ZnMg4O5 in Immm, -2% equibiaxial strain in (010) by PBEsol -> strain-induced change in total energy 8.386 meV atom⁻¹, mean biaxial stress (tension positive) -7.277 GPa
AlGaAs2 in P3m1, +1.5% equibiaxial strain in (0001) by GFN1-xTB (tight binding) -> strain-induced change in total energy 4.144 meV atom⁻¹, mean biaxial stress (tension positive) 1.869 GPa
BaMg5P4 in P-3m1, +2.25% uniaxial strain along [1-100], other dimensions held by r2SCAN -> strain-induced change in total energy 3.508 meV atom⁻¹, longitudinal stress in uniaxial tension (+) or compression (−) 2.203 GPa
Ga2InN3 in Imm2, +1% equibiaxial strain in (100) by r2SCAN -> strain-induced change in total energy 2.765 meV atom⁻¹, mean biaxial stress (tension positive) 3.640 GPa
Cs2SeI4 in I4/mmm, -1.2% biaxial strain in the (001) plane by PBEsol -> strain-induced change in total energy 0.594 meV atom⁻¹, mean biaxial stress (tension positive) -0.167 GPa
B2NP in P-4m2, +3% equibiaxial strain in (110) by PBEsol -> strain-induced change in total energy 24.53 meV atom⁻¹, mean biaxial stress (tension positive) 14.79 GPa
AlCu2BS4 in I-4, under biaxial strain of +1.6% in the (001) plane, other dimensions fixed by SevenNet-0 (machine-learned potential) -> strain-induced change in total energy 5.047 meV atom⁻¹, mean biaxial stress (tension positive) 2.981 GPa
Mg2V2O7 in P-1, -0.8% uniaxial strain along [100] by MACE-MPA-0 (machine-learned potential) -> strain-induced change in total energy 0.251 meV atom⁻¹, longitudinal stress in uniaxial tension (+) or compression (−) -0.776 GPa
gamma-TaNO, under biaxial strain of -2.4% in the (001) plane, other dimensions fixed by AM05 -> strain-induced change in total energy 28.45 meV atom⁻¹, mean biaxial stress (tension positive) -14.65 GPa
PtBe5 in F-43m, -2.4% equibiaxial strain in (001) by PBEsol -> strain-induced change in total energy 15.63 meV atom⁻¹, mean biaxial stress (tension positive) -12.09 GPa
Si6GeC5 in P31m, +1.5% shear strain between [1-100] and [0001] by MACE-MPA-0 (machine-learned potential) -> strain-induced change in total energy 0.683 meV atom⁻¹, shear stress σ_s 1.192 GPa
HfSSe in P3m1, under biaxial strain of +2% in the (0001) plane, other dimensions fixed by PET-OMAD-S+D3(BJ) (machine-learned potential) -> strain-induced change in total energy 7.880 meV atom⁻¹, mean biaxial stress (tension positive) 2.857 GPa
CrSi2 (chromium disilicide) in Fddd, +3% equibiaxial strain in (001) by r2SCAN+rVV10 -> strain-induced change in total energy 21.06 meV atom⁻¹, mean biaxial stress (tension positive) 9.151 GPa
alpha-vanadium pentoxide in Pmmn, +1.5% equibiaxial strain in (100) by PBEsol -> strain-induced change in total energy 1.761 meV atom⁻¹, mean biaxial stress (tension positive) 1.421 GPa
SnCdMgS3 in P3m1, +1% equibiaxial strain in (11-20) by r2SCAN+D3(BJ) -> strain-induced change in total energy 1.642 meV atom⁻¹, mean biaxial stress (tension positive) 1.270 GPa
PoO2 in Fm-3m, +3% biaxial strain in the (001) plane by PBEsol -> strain-induced change in total energy 27.38 meV atom⁻¹, mean biaxial stress (tension positive) 10.42 GPa